Computed values

compound	space group	case	functional	remark	result
ZrAuCu	P-6m2	(11-20) surface, 11.2 Å film	HSE06 hybrid DFT	-	density of states within about 0.2 eV of the Fermi level 0.653 states/eV per atom
CaCu6Al6	C2/m	neutral Al vacancy (site 3 of 3), 26-atom cell	GGA-PBEsol	-	density of states within about 0.4 eV of the Fermi level 0.358 states/eV per atom
YAgAl4Ge2	R-3m	(10-10) surface, 6.1 Å film	r2SCAN meta-GGA	-	mean distance to the nearest neighbour 2.563 Å; distance between the film's outermost nuclei 5.316 Å; shortest distance between two atoms 2.401 Å
Hf2ZrN2	R3m, #160	(11-20)-oriented surface, 11.2 Å thick layer	HSE12s	-	density of states within about 0.2 eV of the Fermi level 0.423 states/eV per atom
Hf3Zr3ZnBi2	P31m	-	r2SCAN meta-GGA	-	lattice constant a 7.702 Å; lattice constant c 3.900 Å
ordered TaW4.5Mo0.5	P-3m1, #164	-	GGA-PBEsol	-	bulk modulus 303 GPa
K2HgGeSe4	I-42m, #121	(100)-oriented surface, 7.9 Å thick layer	HISS	-	calculated band gap 3.4 eV
Sc3Mo4	I4/mmm, #139	(100)-oriented surface, 4.8 Å thick layer	HSE06 hybrid DFT	-	density of states within about 0.2 eV of the Fermi level 1.038 states/eV per atom
Ba8V7O22	R-3m, #166	-	r2SCAN meta-GGA	-	largest spin moment on one atom 1.766 μB
BaSrCdAs2	Cmc21, #36	(100)-oriented surface, 4.5 Å thick layer	HSE06 hybrid DFT	-	electron affinity 1.5 eV
Cs2CaMnF6	Fm-3m	O substituting for F, 1 in 18	GGA-PBEsol	-	net spin moment of the cell 14 μB; largest spin moment on one atom 4.353 μB
CaIrSn	-	(100) film, about 11 Å thick (on the ordered crystal's own axes), with La for the outermost Ca	r2SCAN meta-GGA	-	work function 3.1 eV
YRh5SnP2	P4/mmm, #123	neutral nitrogen interstitial defect, 36-atom host supercell, chemical potentials taken from the elemental phases	r2SCAN meta-GGA	-	formation energy 0.5 eV
Ti2RuFe2IrZn2	P-4m2	-	GGA-PBEsol	-	magnetic moment 0.3 μB/atom
In5Ga2As7	R3m, #160	neutral vacancy on the indium sublattice (site 2 of 5), 42-atom supercell	DFT-LDA	doubtful: the moment doesn't fit the electron count, so bands are partly filled on this k-mesh	net spin moment of the cell 0.675 μB; largest spin moment on one atom 0.169 μB
Bi2Te2S	P-1	neutral Te-on-Bi antisite (6-fold site), 30-atom cell, from the pure elements	BEEF-vdW	doubtful: it includes the strain energy of another functional's geometry	formation energy 0.7 eV